* a free-standing (112) film of 8 cation layers cut from tetragonal (P42/nmc) HfO2, indexed on a 3.6 × 3.6 × 5.2 Å cell, with 1 × (O replaced by NH) on each face per 36 Å² cell: one-shot HSE06 on r2SCAN+rVV10 orbitals and geometries (remark: not checked against measurements; it may have no barrier to the lower form; sensitive to the arrangement of H; only metastable; the k-mesh can miss a band edge) bulk-referenced electron affinity (average of the two surfaces) 1.72 eV